First-principles data

Compound; Space group; System; Functional; Remark; Result
gaseous Fe(OAc)2; -; name: bis(acetato)iron; r2SCAN-D4//ωB97X-D3(BJ); not checked against measurements; "vertical ionization energy 7.93 eV; adiabatic ionization energy 7.48 eV; vertical electron affinity 0.53 eV; adiabatic electron affinity (the anion is rearranged) 0.98 eV; anion vertical detachment energy (the anion is rearranged) 2.17 eV"
amorphous In-Ga-Zn oxide (In:Ga:Zn = 1:3:6); -; "O atom (bonded to 4 Zn; 3.05 Å from the defect) at an O vacancy holding one H (charge +1; as H on metal; the missing O was bonded to 1 In, 1 Ga and 2 Zn; nearest metals Ga at 1.9 Å, Zn at 2.0 Å, Zn at 2.4 Å, In at 2.8 Å and Zn at 3.6 Å)"; LAK on r2SCAN geometries; "such values missed their lab check; a learned potential made the glass"; quadrupole coupling C_Q of ¹⁷O -0.64 MHz
tetragonal (P42/nmc) ZrO2 with Sr on 3.12% of the cation sites and compensating vacancies on 1.56% of the O sites; -; clamped to the polar phase's (001) plane at -1% biaxial strain, in its own lowest orientation, one quasi-random Zr31SrO63 cell; LDA; not checked against measurements; mean optical permittivity 5.50
gas-phase reaction Al(C2H5)2(EtCp) → Al(C2H5)2 + EtCp; -; -; RPBE//PBE0-D3(BJ); not checked against measurements; reaction enthalpy at 298 K 248.6 kJ/mol
Sb/Mo(110) surface alloy with 0.25 ML Sb in the top layer; -; -; r2SCAN+rVV10; the added element's arrangement is assumed; d-band centre of top-layer Mo relative to the Fermi level -0.26 eV
c-boron nitride; -; Hᵢ-Hᵢ complex, charge 0, atom: N with 1 H at 0.99 Å and 3 B at 1.54 Å, 1.0 Å from the defect; r²SCAN; -; "Bader charge of N (ground state) -1.87 e; change in the Bader charge of N (from the perfect crystal) 0.32 e"
diamond-cubic Ge; Fd-3m; N on Ge's site, charge -1, no free-carrier scattering, 1e20 defects/cm³; PBEsol (partly with r2SCAN force constants) + T-matrix and Boltzmann transport; "the same calculation in r2SCAN missed its lab check on dopants that give free carriers; from a small supercell, whose images affect the defect strongly; the host's gap nearly or wholly closes in this functional; the force constants are rough"; "lattice thermal conductivity at 300 K (with only the defect's mass change) 44.2 W/(m K); lattice thermal conductivity at 300 K (with only the defect's force-constant change) 38.2 W/(m K)"
TiBr_ads → Ti_ads + Br_ads step on Si-terminated TiSi₂(111) with the C54 structure; -; -; r2SCAN+rVV10//rev-vdW-DF2; this method puts whole depositions too far uphill; reaction energy (each species adsorbed separately) 1.01 eV
intermediate in the aqueous cleavage of the Si-N bond of Si(NHSiH3)2(OH)-NHSiH3 (a cluster model of silicon nitride) by acid hydrolysis with H3O⁺; -; "3 further explicit waters, etchant at 1 mol/L, associative path; at this point: adduct"; B3LYP-D4/C-PCM; -; Si-N distance (bond to the leaving group) 1.992 Å
one Cl atom replacing one O atom in amorphous In-Ga-Zn oxide (In:Ga:Zn atomic ratio 2:3:1); -; O site, d(O–Ga) = 1.85, 2.02 Å and d(O–In) = 2.09 Å in the pristine structure, EF = E_CBM, chemical potentials from ½Cl₂ and ½O₂; HISS; "a learned potential made the glass; not checked against measurements; one site in one model"; "formation energy (charge +1) 1.73 eV; formation energy (charge -1) 3.83 eV"
ordered Hf₀.₅Zr₀.₅O₂; Pc; N_O-Mg_Hf complex, ordered alloy, ground-state structure in each charge state; DD-r2SCAN; not checked against measurements; "relaxation volume (charge +3, Fermi level at the valence band top) 6.7 Å³; relaxation volume (charge +3, Fermi level at the conduction band bottom) 13.2 Å³; slope of the formation energy with tensile biaxial strain in the (001) plane (charge +3, Fermi level at the valence band top) -98 meV/%; slope of the formation energy with tensile strain under uniaxial stress along [100] (charge +3, Fermi level at the valence band top) -61 meV/%"
AuAl; P2₁/m; point defect Auᵢ, Au–Al dumbbell centred on a lattice site of Al, most stable configuration located, β = 92° cell; PBEsol + dilute-defect thermodynamics with r2SCAN vibrations; not checked against measurements; "log10 of the equilibrium concentration per lattice site at 400 °C (stoichiometric crystal) -11.3; log10 of the equilibrium concentration per lattice site at 400 °C (0.2 at.% excess Al) -13.4; log10 of the equilibrium concentration per lattice site at 400 °C (0.2 at.% excess Au) -9.2"
hydroxyl-terminated wurtzite ZnO(0001) with bridging OH at a surface density of 5.6 nm⁻²; -; "C atom (in C5H7O2; bonded to O and 2 C; one of 2 alike) of reacted acetylacetone (enol) (split into C5H7O2 (on Zn) and H (on O)), θ = 0.92 nm⁻²"; r2SCAN on r2SCAN+rVV10 geometries; "the slab has an unscreened polarization field; other products may be lower"; Bader charge of C (ground state) 0.74 e
reduced-density amorphous InGaZnO₄ (ρ = 4.75 g cm⁻³); -; O atom (neighbours Ga at 1.86 Å (which has 4 O), Ga at 1.86 Å (4 O), Zn at 2.03 Å (4 O)), no defects, quench #3, broadening = 1 eV, energy calibrated to expt. ZnO peak; r2SCAN with a full core hole; "such values missed their lab check; a learned potential made the glass"; "onset of the O K-edge absorption (where the cross-section reaches 0.25 Mb) 532.47 eV; centroid of the O K-edge absorption (over 528 to 548 eV) 538.43 eV; peak energy of the O K-edge absorption (1st of 2 peaks) 534.9 eV; peak energy of the O K-edge absorption (2nd of 2 peaks) 541.1 eV"
two H sitting in one O vacancy of amorphous In-Zn oxide having In:Zn = 5:1; -; average over sites; HSE06 + transition-state theory with r2SCAN prefactors; "a learned potential made the glass; not checked against measurements"; "log10 of the lowest-barrier hop's rate per second (charge 0, H moves among the metals, at 100 °C) 3.7; log10 of the lowest-barrier hop's rate per second (charge 0, H moves among the metals, at 250 °C) 6.4; log10 of the lowest-barrier hop's rate per second (charge 0, H moves among the metals, at 400 °C) 7.9"
the reaction Ir(C2H4)2(Cp)* → Ir(C2H4)2* + (Cp)* on Al/Ir-terminated IrAl(110); -; -; RPBE//rev-vdW-DF2; "the path may rise further; a lower path, on which other bonds change too, may exist; only an estimate, as no saddle converged"; energy of the transition state relative to the gas-phase reactant 2.66 eV
the reaction SiHCl* → SiCl* + H* on Si-terminated TaSi2(10-12); -; -; optB88-vdW//rev-vdW-DF2; not checked against measurements; reaction energy (each species adsorbed separately) -0.28 eV
reaction [YF₄(H₂O)₃]⁻(aq) ⇌ [YF₄(OH)(H₂O)₂]²⁻(aq) + H⁺(aq); -; -; PBE0-D3(BJ)/SMD//B3LYP-D4 with no outer waters and a literature proton hydration energy; "the same calculation in ωB97M-V/SMD missed its lab check; the method's mean absolute error on like measurements is 4.1 log units"; pKa at 25 °C 17.2
dissociation of an isolated RhO₃ molecule into RhO₂ and O⁻ upon capture of a free electron; -; -; ωB97M-V//ωB97X-D3(BJ); "not checked against measurements; the double hybrid and the other functionals disagree; spin-contaminated"; thermochemical threshold energy at 0 K 1.38 eV
RuAl; Pm-3m; S trapped at a vacancy of Ru; r²SCAN; not checked against measurements; "log10 of the vacancies per host atom needed to trap half of the S (100 °C) -46.5; log10 of the vacancies per host atom needed to trap half of the S (400 °C) -26.4; log10 of the vacancies per host atom needed to trap half of the S (800 °C) -17.1"
free pair of neutral krypton and thallium atoms; -; unrestricted formalism, lowest electronic state obtained; scalar-relativistic r2SCAN; -; "expectation value of S² (1.4 Å apart) 0.76; expectation value of S² (1.5 Å apart) 0.76; expectation value of S² (1.6 Å apart) 0.76; expectation value of S² (1.8 Å apart) 0.76; expectation value of S² (2 Å apart) 0.76; expectation value of S² (2.2 Å apart) 0.75"
a-GaZnO (Ga:Zn = 2:1); -; "O atom (bonded to 3 Ga and 1 Zn; to 2 Ga and 1 Zn without the defect; 3.06 Å from the defect) at an O vacancy holding one H (charge -1; as H on metal; the missing O was bonded to 2 Ga and 2 Zn; nearest metals Ga at 1.1 Å, Ga at 1.7 Å, Zn at 2.5 Å, Ga at 3.2 Å and Zn at 3.4 Å)"; LAK on r2SCAN geometries; "such values missed their lab check; a learned potential made the glass; metals trap two of the electrons, and in HSE06 such forms are almost never as stable as charge +1; includes a lasting rearrangement of the glass"; quadrupole coupling C_Q of ¹⁷O -2.41 MHz
beta-Ga2O3; C2/m; N on O's site next to a vacancy of O, in its lowest form at each charge; DD-r2SCAN; not checked against measurements; "relaxation volume (charge -1, Fermi level at the valence band top) 0.9 Å³; relaxation volume (charge -1, Fermi level at the conduction band bottom) -6.3 Å³; slope of the formation energy with tensile biaxial strain in the (001) plane (charge -1, Fermi level at the valence band top) 16 meV/%; slope of the formation energy with tensile strain under uniaxial stress along [100] (charge -1, Fermi level at the valence band top) -72 meV/%"
OH-terminated amorphous HfO₂ (6.7 OH nm⁻²); -; C atom (bonded to 3 H and C) of intact adsorbed acetic acid, θ = 0.84 nm⁻²; r2SCAN on r2SCAN+rVV10 geometries; one small patch, and a learned potential made the glass; "Bader charge of C (ground state) 0.07 e; Bader charge of C (with the core hole, counting its charge) -1.11 e; adsorbate's gain of Bader electrons with the core hole (which overstates the charge transfer) 0.11"
bare (111)-oriented gold surface; -; ordered monolayer of the thiol C12H26S (R-SH → RS* + ½ H2, R = dodecyl), 4.58 × 10¹⁴ molecules/cm², 1 per cell; BEEF-vdW on rev-vdW-DF2 geometries; "this kind of calculation missed its lab check; without the metal adatoms that real thiolates bind; such changes were mostly too negative; without the herringbone reconstruction"; change in work function on coating -1.20 eV
dissociation of adsorbed CH₃CH(CH₃)NC(CH₃)N into adsorbed CH₃C(CH₃)NC(CH₃)N and H on the Co/Si-terminated CoSi(100) surface; -; -; optB88-vdW//rev-vdW-DF2; not checked against measurements; reaction energy (each species adsorbed separately) 0.48 eV
an isolated pair of neutral Nb and Lu atoms; -; lowest electronic state found, relative to the separate atoms; scalar-relativistic ωB97M-V; not checked against measurements; "interaction energy (0.8 Å apart) 579.1 eV; interaction energy (0.9 Å apart) 348.5 eV; interaction energy (1 Å apart) 211.3 eV; interaction energy (1.1 Å apart) 130.2 eV; interaction energy (1.2 Å apart) 81.52 eV; interaction energy (1.3 Å apart) 51.41 eV"
H-passivated 4H-SiC(0001̄); -; neutral N atom on C's site, A = 0.98 nm² per surface cell; rev-vdW-DF2//r2SCAN+rVV10; "r2SCAN+rVV10 missed its lab check; its electronic state is in doubt"; segregation energy from the fifth atomic layer to the top atomic layer (negative if favourable) 0.60 eV
Al vacancy on Al/Cu-terminated D513 Cu2Al3(10-10); -; bulk-terminated, minimum-surface-energy termination; RPBE + transition-state theory with r2SCAN vibrations; "the same calculation in r2SCAN missed its lab check on pure metals' adatoms; its lowest form is Cu vacancy plus Cu on Al's site; a lower form of the defect may exist; this ideal face wouldn't be stable in equilibrium"; "log10 of the defect's own diffusion coefficient in cm²/s at 300 °C (across [010]) -15.3; log10 of the surface mass-transport diffusivity δD in cm³/s at 100 °C (across [010], stoichiometric crystal) -35.5; log10 of the surface mass-transport diffusivity δD in cm³/s at 300 °C (across [010], stoichiometric crystal) -25.9; log10 of the surface mass-transport diffusivity δD in cm³/s at 400 °C (across [010], stoichiometric crystal) -23.3"
rutile SnO2; P42/mnm; Al on Sn's site next to F on O's site, charge 0; r²SCAN; -; "Bader charge of O (mean over 4 atoms 2.1 Å from the defect's centre) -1.37 e; Bader charge of O (one atom 3.0 Å from the defect's centre) -1.39 e; Bader charge of Sn (mean over 2 atoms 3.0 Å from the defect's centre) 2.58 e; Bader charge of Sn (mean over 2 atoms 3.2 Å from the defect's centre) 2.56 e; Bader charge of O (mean over 4 atoms 3.6 Å from the defect's centre) -1.28 e; Bader charge of O (one atom 3.7 Å from the defect's centre) -1.27 e"
beta-Si3N4; P63/m; interstitial Si, charge +1, spin 1/2, about S6 symmetry, nucleus: Si with 6 N at 2.51 to 2.53 Å and 6 Si at 2.84 to 2.85 Å, part of the defect and with the most spin; DD-PBE0 on HSE06 geometries; the isotropic part lacks core polarization; "isotropic ²⁹Si hyperfine coupling a 145 MHz; axial ²⁹Si hyperfine coupling b (A∥ = a + 2b) -96.8 MHz"
the gas-phase dissociative electron attachment e⁻ + Hf(NCO)3 → Hf(NCO)2 + NCO⁻; -; -; r2SCAN-D4//ωB97X-D3(BJ); not checked against measurements; thermochemical threshold energy at 0 K 2.13 eV